{"compound": "isolated Cu⁰–Sr⁰ atom pair", "system": "lowest electronic state found, head-on collision, by centre-of-mass energy", "method": "scalar-relativistic CCSD(T)", "remark": "not checked against measurements; less sure, as one determinant describes the pair poorly", "turning-point distance for a collision energy of 30 eV [Å]": 1.302, "turning-point distance for a collision energy of 100 eV [Å]": 1.029}
{"compound": "isolated Ni⁰–Hg⁰ atom pair", "system": "lowest electronic state found, head-on collision, by centre-of-mass energy", "method": "scalar-relativistic Hartree-Fock", "remark": "not checked against measurements", "turning-point distance for a collision energy of 3 eV [Å]": 2.095, "turning-point distance for a collision energy of 10 eV [Å]": 1.742, "turning-point distance for a collision energy of 30 eV [Å]": 1.445, "turning-point distance for a collision energy of 100 eV [Å]": 1.143, "turning-point distance for a collision energy of 300 eV [Å]": 0.891, "turning-point distance for a collision energy of 1000 eV [Å]": 0.661}